Computed values

Task: estimate the r2SCAN+rVV10 result for triclinic NaBaBi(BO3)2 (#2).
Answer: average volume per atom 13.6 Å3/atom